Simulation summary

Crystal, Symmetry, Case, Method, Remark, ²⁷Al isotropic hyperfine coupling constant [MHz], ²⁷Al anisotropic hyperfine constant b (A∥ = a + 2b) [MHz]
alpha-aluminum(III) oxide, -, "V(O)-Hf(Al) associate, charge -2, spin 1/2, about C1 symmetry, nucleus: Al with 6 O at 1.79 to 2.00 Å, 3.0 Å from the atom with the most spin", HSE, the isotropic part lacks core polarization, 25.7, 0.89
wurtzite AlN, P63mc, "Hf on Al's site next to Ti on Al's site, charge -1, spin 3/2, about C1 symmetry, nucleus: Al with 4 N at 1.82 to 1.91 Å, 3.18 Å from the atom with the most spin", r²SCAN on HSE06 geometries, the ground state is unsure; the isotropic part lacks core polarization, 12.8, 0.72
bixbyite yttrium sesquioxide, -, "Ca(Y)-Al(Y) associate, charge 0, spin 1/2, on the Y site with 6 O at a mean 2.28 Å and the Y site with 6 O at a mean 2.28 Å, about C1 symmetry, nucleus: Al with 4 O at 1.83 to 1.88 Å, part of the defect, 2.86 Å from the atom with the most spin", HSE, "a lower, rearranged state exists; the isotropic part lacks core polarization", -6.45, 0.37